Calculated properties

BiI₃, two-dimensional structure by PBE+D3(BJ) → valence band maximum below the vacuum level 6.35 eV
HfSSe, two-dimensional structure by PBE → valence band maximum below the vacuum level 5.80 eV
BiCl₃, two-dimensional structure, both in-plane lattice constants changed by -2.4% by PBE → valence band maximum below the vacuum level 7.35 eV
VS₂, two-dimensional structure, constrained to the NbS₂ lattice by r2SCAN → valence band maximum below the vacuum level 6.33 eV
ordered Ge₀.₅Sn₀.₅I₂, two-dimensional structure, both in-plane lattice constants changed by -1.5% by PBEsol+D3 → valence band maximum below the vacuum level 5.62 eV
ScGe₂SbS₅, two-dimensional structure, both in-plane lattice constants changed by +1% by PBEsol (remark: doubtful) → valence band maximum below the vacuum level 6.59 eV
InTe, two-dimensional structure by HSE06@PBE → valence band maximum below the vacuum level 5.77 eV
BiSbSe₃, two-dimensional structure by MS2 → valence band maximum below the vacuum level 5.62 eV
CaH2O2, sheet by LDA+U → valence band maximum below the vacuum level 5.15 eV
WTe₂, two-dimensional structure, uniaxial ΔL/L_0 = +0.8% along the in-plane direction orthogonal to a shortest lattice vector by r2SCAN → valence band maximum below the vacuum level 4.82 eV
WSSe, two-dimensional structure, both in-plane lattice constants changed by +2% by PBEsol (remark: doubtful) → valence band maximum below the vacuum level 5.80 eV
WSe₂, two-dimensional structure, both in-plane lattice constants changed by +2% by HSE06 → valence band maximum below the vacuum level 5.54 eV
ordered WSe₀.₅Te₁.₅, two-dimensional structure by HSE06@PBE (remark: doubtful) → valence band maximum below the vacuum level 4.77 eV
Sb₂SeTe₂, two-dimensional structure by PBEsol (remark: doubtful) → valence band maximum below the vacuum level 5.47 eV
ordered MoS₀.₅Se₁.₅, two-dimensional structure by LAK (remark: doubtful) → valence band maximum below the vacuum level 5.43 eV
ScSbSe2Te, sheet, +1% biaxial strain in its plane by HSE06 (remark: doubtful) → valence band maximum below the vacuum level 5.06 eV
SnSe₂, two-dimensional structure by PW91 → valence band maximum below the vacuum level 6.14 eV
InS, two-dimensional structure, constrained to the InSe lattice by PBE+SOC → valence band maximum below the vacuum level 6.15 eV
Ga₆Te₃Se₂S, two-dimensional structure, both in-plane lattice constants changed by +3% by r²SCAN+D3(BJ) (remark: doubtful) → valence band maximum below the vacuum level 5.85 eV
SbI₃, two-dimensional structure, both in-plane lattice constants changed by -1.6% by r2SCAN → valence band maximum below the vacuum level 6.29 eV
ordered W₀.₅Mo₀.₅Se₂, two-dimensional structure by PBE → valence band maximum below the vacuum level 5.16 eV
As4Se4BrClI2, sheet, +1.5% uniaxial strain along a shortest lattice vector by TPSS → valence band maximum below the vacuum level 5.40 eV
SnS, two-dimensional structure by HSE06 → valence band maximum below the vacuum level 4.76 eV
SnSe, sheet, -2% biaxial strain in its plane by HSE06@PBE → valence band maximum below the vacuum level 4.32 eV
BiSb₃Se₂Te₄, two-dimensional structure, both in-plane lattice constants changed by -0.5% by HSE06@PBE → valence band maximum below the vacuum level 5.24 eV
GaN, two-dimensional structure by PBE0@PBE → valence band maximum below the vacuum level 6.59 eV
MoTeSe, two-dimensional structure by PBEsol (remark: doubtful) → valence band maximum below the vacuum level 4.88 eV
MoSTe, two-dimensional structure by PBE (remark: doubtful) → valence band maximum below the vacuum level 4.39 eV
GeSb₂Te₄, two-dimensional structure by PW91 → valence band maximum below the vacuum level 5.06 eV
ordered InSe₀.₅S₀.₅, two-dimensional structure by PBE0@PBE (remark: doubtful) → valence band maximum below the vacuum level 7.09 eV
VReS₄, two-dimensional structure, constrained to the WReS₄ lattice by WC → valence band maximum below the vacuum level 5.60 eV
LiSbBr4, sheet by PBEsol → valence band maximum below the vacuum level 6.57 eV